{"compound": "Cs2MgI4", "space_group": "I4/mmm", "method": "WC", "formation energy [eV atom⁻¹]": -1.5}
{"compound": "In₄AgCu₃Zr₃HfMg₄", "space_group": "R3m", "method": "DFT-PBEsol", "formation energy [eV atom⁻¹]": -0.1}
{"compound": "Co₈Mo", "space_group": "I4/mmm", "method": "MACE-MPA-0 (machine-learned potential)", "formation energy [eV atom⁻¹]": 0.1}
{"compound": "W₃NbS₈", "space_group": "Pm", "method": "rev-vdW-DF2", "remark": "doubtful: it includes the strain energy of another functional's geometry", "formation energy [eV atom⁻¹]": -1.1}
{"compound": "NiTiGe", "space_group": "Pnma", "method": "DFT-r2SCAN", "formation energy [eV atom⁻¹]": -0.7}
{"compound": "Ag₃CuO₄", "space_group": "Fmmm", "method": "DFT-r2SCAN", "formation energy [eV atom⁻¹]": -0.3}
{"compound": "Sc6AlN7", "space_group": "Immm", "method": "DFT-PBEsol", "formation energy [eV atom⁻¹]": -1.9}
{"compound": "BeSe2", "space_group": "Pa-3", "method": "DFT-PBEsol", "formation energy [eV atom⁻¹]": -0.3}
{"compound": "Rb2PdH2", "space_group": "I4/mmm", "method": "MACE-MPA-0 (machine-learned potential)", "formation energy [eV atom⁻¹]": -0.3}
{"compound": "Nb₄TiC₄", "space_group": "I4/m", "method": "DFT-PBEsol", "formation energy [eV atom⁻¹]": -0.7}
{"compound": "Hf4N", "space_group": "Cmmm", "method": "PET-OMAD-S (machine-learned potential)", "formation energy [eV atom⁻¹]": -0.8}
{"compound": "MgScNi", "space_group": "P-62m", "method": "DFT (LDA)", "remark": "doubtful: it includes the strain energy of another functional's geometry", "formation energy [eV atom⁻¹]": -0.3}
{"compound": "Pb2Sn2Te3Se", "space_group": "Cm", "method": "DFT-HSE06", "remark": "doubtful: it includes the strain energy of another functional's geometry", "formation energy [eV atom⁻¹]": -0.4}
{"compound": "Al₂Ti", "space_group": "I4₁/amd", "method": "DFT-r2SCAN", "formation energy [eV atom⁻¹]": -0.5}
{"compound": "Mg4AgIn5", "space_group": "P4/mmm", "method": "DFT-PBEsol", "formation energy [eV atom⁻¹]": -0.1}
{"compound": "Mn₂La₂CGe₂", "space_group": "C2/m", "method": "SOGGA", "remark": "doubtful: it includes the strain energy of another functional's geometry", "formation energy [eV atom⁻¹]": -0.5}